With r2SCAN, we obtain for O8Sr2Ti3 (space group C2/m, No. 12) (remark: has imaginary modes) a most imaginary phonon frequency of -30 cm-1, a highest phonon frequency of 743 cm-1 and a highest longitudinal phonon frequency at gamma of 743 cm-1. Calculations on Ca3O8V2 (space group C2/m, No. 12) with r2SCAN (remark: has imaginary modes) yield a most imaginary phonon frequency of -80 cm-1, a highest phonon frequency of 1011 cm-1 and a highest longitudinal phonon frequency at gamma of 1011 cm-1. With r2SCAN, we obtain for BiFO6Ta2 (space group Imma, No. 74) (remark: has imaginary modes) a most imaginary phonon frequency of -156 cm-1 and a highest phonon frequency of 911 cm-1. Calculations on BaO5V2 (space group Pmmn, No. 59) with r²SCAN+U (remark: has imaginary modes) yield a most imaginary phonon frequency of -33 cm-1, a highest phonon frequency of 995 cm-1 and a highest longitudinal phonon frequency at gamma of 994 cm-1. With r2SCAN, we obtain for BiLaO7Ru2 (space group Imma, No. 74) (remark: has imaginary modes) a most imaginary phonon frequency of -56 cm-1. With r²SCAN+U, we obtain for Ca3Co2O6 (space group C2/c, No. 15) (remark: has imaginary modes) a most imaginary phonon frequency of -63 cm-1 and a highest phonon frequency of 662 cm-1. With r2SCAN, we obtain for tetragonal NaO3Ta (space group P4/mbm, No. 127) (remark: has imaginary modes) a most imaginary phonon frequency of -95 cm-1 and a highest phonon frequency of 962 cm-1. Calculations on Ba2BiCa2SbSe (space group I4mm, No. 107) with r²SCAN+rVV10 (remark: has imaginary modes) yield a most imaginary phonon frequency of -68 cm-1, a highest phonon frequency of 349 cm-1 and a highest longitudinal phonon frequency at gamma of 349 cm-1. With r2SCAN, we obtain for AsO6Y3 (space group Cmc21, No. 36) (remark: has imaginary modes) a most imaginary phonon frequency of -92 cm-1, a highest phonon frequency of 732 cm-1 and a highest longitudinal phonon frequency at gamma of 728 cm-1. With r²SCAN+U, we obtain for FeTaNbO6 (space group P42nm) (remark: has imaginary modes) a most imaginary phonon frequency of -40 cm-1 and a highest phonon frequency of 875 cm-1. Calculations on F6GaH8N2Na (space group Fm-3m, No. 225) with r2SCAN (remark: has imaginary modes) yield a most imaginary phonon frequency of -329 cm-1, a highest phonon frequency of 3526 cm-1 and a highest longitudinal phonon frequency at gamma of 3522 cm-1. Calculations on AgCuCo2F8 (space group Cmmm) with r²SCAN+U (remark: has imaginary modes) yield a most imaginary phonon frequency of -57 cm-1. Calculations on α-HNaO with r²SCAN+rVV10 (remark: has imaginary modes) yield a most imaginary phonon frequency of -329 cm-1, a highest phonon frequency of 3793 cm-1 and a highest longitudinal phonon frequency at gamma of 3793 cm-1. Calculations on Bi2TeS5 (space group Cmcm) with r²SCAN+rVV10 (remark: has imaginary modes) yield a most imaginary phonon frequency of -185 cm-1, a highest phonon frequency of 378 cm-1 and a highest longitudinal phonon frequency at gamma of 378 cm-1. Calculations on CoNaO4P (space group Pnma, No. 62) with r²SCAN+U (remark: has imaginary modes) yield a most imaginary phonon frequency of -30 cm-1, a highest phonon frequency of 1140 cm-1 and a highest longitudinal phonon frequency at gamma of 1140 cm-1. Calculations on AlO4Ta (space group Cmmm, No. 65) with r2SCAN (remark: has imaginary modes) yield a most imaginary phonon frequency of -17 cm-1 and a highest phonon frequency of 868 cm-1. With r2SCAN, we obtain for cubic perovskite BaBiO3 (remark: has imaginary modes) a most imaginary phonon frequency of -295 cm-1. Calculations on Be2O7Rb2Si2 (space group Pnn2, No. 34) with r2SCAN (remark: has imaginary modes) yield a most imaginary phonon frequency of -21 cm-1, a highest phonon frequency of 1195 cm-1 and a highest longitudinal phonon frequency at gamma of 1195 cm-1. With r2SCAN, we obtain for SmN (space group Fm-3m) (remark: has imaginary modes) a most imaginary phonon frequency of -44 cm-1. With r²SCAN+U+rVV10, we obtain for BaF8MnSn2 (space group P-1, No. 2) (remark: has imaginary modes) a most imaginary phonon frequency of -39 cm-1, a highest phonon frequency of 448 cm-1 and a highest longitudinal phonon frequency at gamma of 447 cm-1. Calculations on Ba2F8Ge (space group C2/m, No. 12) with r2SCAN (remark: has imaginary modes) yield a most imaginary phonon frequency of -33 cm-1, a highest phonon frequency of 684 cm-1 and a highest longitudinal phonon frequency at gamma of 684 cm-1. With r²SCAN+U, we obtain for Ca2ScCrO6 (space group P21/c) (remark: has imaginary modes) a most imaginary phonon frequency of -101 cm-1. Calculations on Ca2MoO6Y (space group C2/m, No. 12) with r²SCAN+U (remark: has imaginary modes) yield a most imaginary phonon frequency of -109 cm-1 and a highest phonon frequency of 780 cm-1. Calculations on CaF6Ge (space group Fm-3m, No. 225) with r2SCAN (remark: has imaginary modes) yield a most imaginary phonon frequency of -36 cm-1, a highest phonon frequency of 692 cm-1 and a highest longitudinal phonon frequency at gamma of 692 cm-1. With r2SCAN, we obtain for Ruddlesden–Popper Al2Dy2O7Sr (remark: has imaginary modes) a most imaginary phonon frequency of -108 cm-1, a highest phonon frequency of 820 cm-1 and a highest longitudinal phonon frequency at gamma of 808 cm-1. With r2SCAN, we obtain for AlCsO8S2 (space group P-3m1, No. 164) (remark: has imaginary modes) a most imaginary phonon frequency of -135 cm-1 and a highest phonon frequency of 1308 cm-1. Calculations on Mg2RuZn6 (space group C2/m, No. 12) with r2SCAN (remark: has imaginary modes) yield a most imaginary phonon frequency of -18 cm-1 and a highest phonon frequency of 283 cm-1. Calculations on BaCaMnSe3 (space group Cmcm, No. 63) with r²SCAN+rVV10 (remark: has imaginary modes) yield a most imaginary phonon frequency of -17 cm-1, a highest phonon frequency of 265 cm-1 and a highest longitudinal phonon frequency at gamma of 265 cm-1. Calculations on cubic double perovskite O6Pb2ScTa with r2SCAN (remark: has imaginary modes) yield a most imaginary phonon frequency of -151 cm-1 and a highest phonon frequency of 855 cm-1. With r2SCAN, we obtain for Ba2Gd2O5 (space group P4mm, No. 99) (remark: has imaginary modes) a most imaginary phonon frequency of -107 cm-1, a highest phonon frequency of 712 cm-1 and a highest longitudinal phonon frequency at gamma of 692 cm-1. Calculations on AgBSe2 (space group C2/c) with r2SCAN (remark: has imaginary modes) yield a most imaginary phonon frequency of -36 cm-1 and a highest phonon frequency of 708 cm-1. Calculations on Ag3F7Mg (space group C2/m, No. 12) with r2SCAN (remark: has imaginary modes) yield a most imaginary phonon frequency of -64 cm-1, a highest phonon frequency of 508 cm-1 and a highest longitudinal phonon frequency at gamma of 508 cm-1.